Compound & Case & Method & Remark & Result \\
\hline
the gas-phase reaction Si(OMe)4 → Si(OMe)3 + OMe & - & CCSD(T)//PBE0-D3(BJ) & not checked against measurements & bond dissociation enthalpy (BDE) at 298 K 525.5 kJ/mol \\
the gas-phase reaction Ti(NMe2) → Ti + NMe2 & - & ωB97M-V//PBE0-D3(BJ) & not checked against measurements; a ground state's spin is unsure & bond dissociation enthalpy (BDE) at 298 K 263.2 kJ/mol; ΔrG (298 K, 1 bar) 223 kJ/mol; ΔrG (500 K, 1 bar) 196 kJ/mol; ΔrG (700 K, 1 bar) 169 kJ/mol \\
the gas-phase reaction V(NtBu)(NMe2)3 → V(NtBu)(NMe2)2 + NMe2 & - & PBE0-D3(BJ) & not checked against measurements & bond dissociation enthalpy (BDE) at 298 K 268.6 kJ/mol; entropy change of the reaction at 298 K and 1 bar 208 J/(mol K) \\
gas-phase reaction GaMe2(iPr) → GaMe2 + iPr & - & ωB97M(2)//PBE0-D3(BJ) & not checked against measurements & bond dissociation enthalpy (BDE) at 298 K 283.9 kJ/mol \\
the gas-phase reaction AlH2(NEtMe) → AlH2 + NEtMe & - & ωB97M(2)//PBE0-D3(BJ) & not checked against measurements & bond dissociation enthalpy (BDE) at 298 K 403.0 kJ/mol \\
the gas-phase reaction ZnCl2(PMe3) → ZnCl2 + PMe3 & - & ωB97M(2)//PBE0-D3(BJ) & not checked against measurements & bond dissociation enthalpy (BDE) at 298 K 97.1 kJ/mol \\
gas-phase reaction PH2(tBu) → PH(tBu) + H & - & ωB97M-V//PBE0-D3(BJ) & - & bond dissociation enthalpy (BDE) at 298 K 344.5 kJ/mol; ΔrG (298 K, 1 bar) 309 kJ/mol; ΔrG (500 K, 1 bar) 284 kJ/mol; ΔrG (700 K, 1 bar) 258 kJ/mol \\
gas-phase reaction GaH3 → GaH2 + H & - & r2SCAN-D4//PBE0-D3(BJ) & not checked against measurements & bond dissociation enthalpy (BDE) at 298 K 327.6 kJ/mol \\
gas-phase reaction PMe2Br → PMe2 + Br & - & r2SCAN-D4//PBE0-D3(BJ) & - & bond dissociation enthalpy (BDE) at 298 K 288.2 kJ/mol \\
the gas-phase reaction TiCl(OMe)3 → Ti(OMe)3 + Cl & - & r2SCAN-D4//PBE0-D3(BJ) & - & bond dissociation enthalpy (BDE) at 298 K 444.8 kJ/mol \\
gas-phase reaction SiMe2F2 → SiMeF2 + Me & - & ωB97M-V//PBE0-D3(BJ) & - & bond dissociation enthalpy (BDE) at 298 K 417.3 kJ/mol; ΔrG (298 K, 1 bar) 367 kJ/mol; ΔrG (500 K, 1 bar) 333 kJ/mol; ΔrG (700 K, 1 bar) 298 kJ/mol \\
gas-phase reaction GeF → Ge + F & - & CCSD(T)//PBE0-D3(BJ) & - & bond dissociation enthalpy (BDE) at 298 K 497.6 kJ/mol \\
gas-phase reaction AsMe2Et → AsMe2 + Et & - & CCSD(T)//PBE0-D3(BJ) & - & bond dissociation enthalpy (BDE) at 298 K 263.0 kJ/mol \\
gas-phase reaction Ag(hfac)(PMe3) → Ag(hfac) + PMe3 & hfac: hexafluoroacetylacetonato & r2SCAN-D4//PBE0-D3(BJ) & not checked against measurements & bond dissociation enthalpy (BDE) at 298 K 189.4 kJ/mol \\
the gas-phase reaction AlMe3(CO) → AlMe3 + CO & - & PBE0-D3(BJ) & this method missed its lab check & bond dissociation enthalpy (BDE) at 298 K 36.0 kJ/mol; entropy change of the reaction at 298 K and 1 bar 142 J/(mol K) \\
gas-phase reaction Zn(GeH3)Cl → ZnCl + GeH3 & - & ωB97M(2)//PBE0-D3(BJ) & - & bond dissociation enthalpy (BDE) at 298 K 294.5 kJ/mol \\
gas-phase reaction Si(CH2tBu)Cl3 → SiCl3 + CH2tBu & - & PBE0-D3(BJ) & - & bond dissociation enthalpy (BDE) at 298 K 361.1 kJ/mol; entropy change of the reaction at 298 K and 1 bar 200 J/(mol K) \\
gas-phase reaction Pt(dmae)2 → Pt(dmae) + dmae & dmae: 2-dimethylaminoethoxo & r2SCAN-D4//PBE0-D3(BJ) & not checked against measurements & bond dissociation enthalpy (BDE) at 298 K 484.9 kJ/mol \\
gas-phase reaction LaCp3(NMe3) → LaCp3 + NMe3 & - & ωB97M(2)//PBE0-D3(BJ) & not checked against measurements & bond dissociation enthalpy (BDE) at 298 K 80.6 kJ/mol \\
gas-phase reaction Zn(NMe2)(OiPr) → Zn(NMe2) + OiPr & - & ωB97M-V//PBE0-D3(BJ) & not checked against measurements & bond dissociation enthalpy (BDE) at 298 K 363.4 kJ/mol; ΔrG (298 K, 1 bar) 313 kJ/mol; ΔrG (500 K, 1 bar) 274 kJ/mol; ΔrG (700 K, 1 bar) 235 kJ/mol \\
gas-phase reaction WF6(SMe2) → WF6 + Me2S & - & ωB97M(2)//PBE0-D3(BJ) & this method missed its lab check & bond dissociation enthalpy (BDE) at 298 K 15.5 kJ/mol \\
gas-phase reaction RhCp(C2H4)(CO) → RhCp(C2H4) + CO & - & r2SCAN-D4//PBE0-D3(BJ) & not checked against measurements & bond dissociation enthalpy (BDE) at 298 K 239.1 kJ/mol \\
gas-phase reaction TeMe(tBu) → TeMe + tBu & - & PBE0-D3(BJ) & spin-orbit coupling is treated only roughly & bond dissociation enthalpy (BDE) at 298 K 185.6 kJ/mol; entropy change of the reaction at 298 K and 1 bar 182 J/(mol K) \\
gas-phase reaction InH2(OMe) → InH2 + OMe & - & ωB97M-V//PBE0-D3(BJ) & not checked against measurements & bond dissociation enthalpy (BDE) at 298 K 322.6 kJ/mol; ΔrG (298 K, 1 bar) 278 kJ/mol; ΔrG (500 K, 1 bar) 247 kJ/mol; ΔrG (700 K, 1 bar) 217 kJ/mol \\